[r2SCAN+rVV10] CsBr(110) (Pm-3m)/MoSe2(0001) (P6_3/mmc) stack: work of separation per unit area = 0.25 J/m², minimum atom–atom distance between film and substrate = 3.65 Å, interface dipole potential = -0.23 eV
[r2SCAN+rVV10] Bi(0001)/rock salt-structured KBr(001) interface (remark: this method failed a lab check: a work of adhesion's change between two substrates): interface separation energy = 0.19 J/m², W_ad (capped at 2γ_metal) = 0.19 J/m², Young–Dupré contact angle = 113 deg
[r2SCAN+rVV10] Cr2AlC(0001) (P6_3/mmc)/Bi2Al4O9(010) (Pbam) stack (remark: this method failed a lab check: work of separation): work of separation per unit area = 2.22 J/m²
[r2SCAN+rVV10] HfTe3(001) (P2_1/m)/AlInN2(100) (Pmc2_1) [wurtzite (11-20)] stack (remark: this method failed a lab check: work of separation): work of separation per unit area = 0.54 J/m²
[r2SCAN+rVV10] Cu(111)/Mo-terminated cubic perovskite-structured SrMoO3(001) interface: interface separation energy = 1.68 J/m², W_ad (capped at 2γ_metal) = 1.68 J/m², Young–Dupré contact angle = 95 deg, film–substrate separation = 2.43 Å
[r2SCAN+rVV10] Fm-3m Cs2PbCl6(111) on P-3m1 SrMg2As2(0001): work of separation per unit area = 0.99 J/m², minimum atom–atom distance between film and substrate = 2.32 Å, interface dipole potential = 2.42 eV
[r2SCAN+rVV10] BaTiO3(11-20) (R3m)/Sc2Te3(001) (Fddd) stack: work of separation per unit area = 1.29 J/m², minimum atom–atom distance between film and substrate = 1.90 Å, interface dipole potential = -0.77 eV
[r2SCAN+rVV10] Ir(100) (Fm-3m)/ZnTe(100) (F-43m) stack (remark: this method failed a lab check: work of separation): work of separation per unit area = 2.93 J/m²